Ca6Ag16N [Im-3m, No. 229], Ca_i^× defect, supercell of 46 atoms by GGA-PBEsol → density of states within about 0.4 eV of the Fermi level 0.379 states/eV per atom
Sc2Te [C2/m, No. 12] by HSE → density of states within about 0.4 eV of the Fermi level 0.581 states/eV per atom
SrCa2Ir [Cmcm], neutral Ir vacancy, 24-atom cell by GGA-PBEsol → density of states within about 0.4 eV of the Fermi level 0.587 states/eV per atom
LaY3Pd12 [P4/mmm], neutral La-on-Y antisite (site 1 of 2), 32-atom cell by r²SCAN+SOC → density of states within about 0.4 eV of the Fermi level 0.383 states/eV per atom
Y2PtPd3In2 [P3m1, No. 156], Ge_In defect (next to 6 Pd), 1 out of 8 by r²SCAN → density of states within about 0.4 eV of the Fermi level 0.518 states/eV per atom
ScCu5Sn2 [P4/mmm] by vdW-DF2 → density of states within about 0.4 eV of the Fermi level 0.332 states/eV per atom
La4GeAs2 [I-42d, No. 122] by HSE → density of states within about 0.4 eV of the Fermi level 0.721 states/eV per atom
1T-TiSe2 by HLE17 → density of states within about 0.4 eV of the Fermi level 0.370 states/eV per atom
δ-AuSn [P6_3/mmc, No. 194], Ga_Au defect, x_Ga = 25% by GGA-PBEsol → density of states within about 0.4 eV of the Fermi level 0.386 states/eV per atom
HfTa2Rh3Zn6 [Cmm2] by HSE12 → density of states within about 0.4 eV of the Fermi level 0.292 states/eV per atom, energy of mixing from TaRhZn2 and HfRhZn2 in the P4mm structure 12.27 meV/atom
YbGa2Al2 [I4/mmm, No. 139], N_i^× defect, supercell of 25 atoms by SOGGA (remark: doubtful) → density of states within about 0.4 eV of the Fermi level 0.279 states/eV per atom
Ba6GaSb2 [P-62m] by rVV10 → density of states within about 0.4 eV of the Fermi level 1.025 states/eV per atom
rock-salt InP, Ca_In defect, 1 out of 16 by r²SCAN → density of states within about 0.4 eV of the Fermi level 0.466 states/eV per atom
BaAg2Al2 [P4/nmm, No. 129], V_Ag^× defect (4-fold site), supercell of 30 atoms by vdW-DF-C09 → density of states within about 0.4 eV of the Fermi level 0.569 states/eV per atom
Ta3Pd [Pm-3n, No. 223], Au_Pd defect, 1 out of 8 by MS-PBEl → density of states within about 0.4 eV of the Fermi level 1.009 states/eV per atom
Te [Pm-3m, No. 221] by rev-vdW-DF2 → density of states within about 0.4 eV of the Fermi level 0.567 states/eV per atom
D022 VAl3, Rh_Al defect (site 2 of 2), 1 out of 27 by GGA-PBEsol → density of states within about 0.4 eV of the Fermi level 0.485 states/eV per atom
La2Au3Zn4Ga [P-4m2, No. 115], Au_La^× defect, supercell of 30 atoms by HSE → density of states within about 0.4 eV of the Fermi level 0.435 states/eV per atom
CsRb2OsO4 [I-4m2, No. 119], Ir_Os defect, 1 out of 4 by r²SCAN (remark: doubtful: two programs disagree under PBEsol) → density of states within about 0.4 eV of the Fermi level 0.316 states/eV per atom, spin polarisation near the Fermi level 95.70 %, net spin moment of the cell 5 μB, largest spin moment on one atom 1.019 μB
TaWMo4P6 [P1, No. 1], V_P^× defect (site 1 of 2), supercell of 36 atoms by GGA-PBEsol → density of states within about 0.4 eV of the Fermi level 0.505 states/eV per atom
MgAuCu2 [P4/mmm, No. 123], V_Cu^× defect, supercell of 32 atoms by r²SCAN → density of states within about 0.4 eV of the Fermi level 0.296 states/eV per atom
Y3PdPtCd4 [Cm] by r²SCAN → density of states within about 0.4 eV of the Fermi level 0.437 states/eV per atom, energy of mixing from Y3Pd2Cd4 and Y3Pt2Cd4 in the C2/m structure -0.535 meV/atom
LaNiCu2 [R3m, No. 160], V_Cu^× defect (6-fold site), supercell of 32 atoms by HSE → density of states within about 0.4 eV of the Fermi level 0.450 states/eV per atom
La2Cu2O5 [Pbam] by HSE → density of states within about 0.4 eV of the Fermi level 0.176 states/eV per atom
K3ZrTa2O9 [P-3m1, No. 164] by GGA-PBEsol → density of states within about 0.4 eV of the Fermi level 0.398 states/eV per atom
BaRh2Si2 [P2_1/c, No. 14] by HSE → density of states within about 0.4 eV of the Fermi level 0.245 states/eV per atom
La2TiIr4Ge3 [P-4m2, No. 115], Ti_Ge^× defect (4-fold site), supercell of 30 atoms by GGA-PBEsol (remark: doubtful: the average over energy may be far from the value at the Fermi level itself, and can even change the other way) → density of states within about 0.4 eV of the Fermi level 0.656 states/eV per atom
CrNi8 [I4/mmm, No. 139], Mn_Ni defect (next to 1 Cr and 11 Ni), 1 out of 24 by r²SCAN → density of states within about 0.4 eV of the Fermi level 1.178 states/eV per atom, spin polarisation near the Fermi level -15.03 %, net spin moment of the cell 24.08 μB, largest spin moment on one atom 3.514 μB
Mg3TiCo4 [P4/mmm, No. 123] by optB88-vdW → density of states within about 0.4 eV of the Fermi level 1.135 states/eV per atom
V6Cr5Al [C2/m, No. 12] by GGA-PBEsol → density of states within about 0.4 eV of the Fermi level 0.903 states/eV per atom
CrB-type MnB by HSEsol → density of states within about 0.4 eV of the Fermi level 0.267 states/eV per atom, spin polarisation near the Fermi level -20.28 %, largest spin moment on one atom 2.976 μB
Sc6Al2CN [Fm-3m, No. 225], Sc_Al^× defect, supercell of 40 atoms by LDA → density of states within about 0.4 eV of the Fermi level 0.590 states/eV per atom